Computed values

Within MACE-MPA-0 (machine-learned potential), Nb4B2SnS in No. 187 is found to have a Voigt–Reuss–Hill shear modulus of 91.09 GPa, a polycrystalline Young's modulus (Hill) of 226.1 GPa, a C11 of 253.8 GPa, a C12 of 74.36 GPa, a C13 of 101.9 GPa and a C33 of 245.6 GPa.
Sn2GeSi in No. 115 was studied in PBEsol on HSE06 bands + spin-orbit coupling, where its mean mobility of electrons over crystal directions at 300 K equals 14080 cm² V⁻¹ s⁻¹, its μ_e,ab (300 K) equals 13300 cm² V⁻¹ s⁻¹, its electron mobility parallel to c at 300 K equals 15630 cm² V⁻¹ s⁻¹, its average electron mobility in the strained plane at 300 K equals 13300 cm² V⁻¹ s⁻¹ and its cross-plane electron mobility (normal to the strained plane, 300 K) equals 15630 cm² V⁻¹ s⁻¹.
Al2Se5 in No. 12 was studied in rVV10, where its compression modulus equals 23 GPa.
Within MS1, Ta2HfSnSe8 in C2/m is found to have a N(E) within ~0.4 eV of E_F of 0.330 states/eV per atom.